Na2La4Ta2S11O (P1) by AM05 (remark: doubtful: it includes the strain energy of another functional's geometry) → mixing enthalpy with respect to P21/c NaLa2TaO6 and P21/c NaLa2TaS6 16.87 meV per atom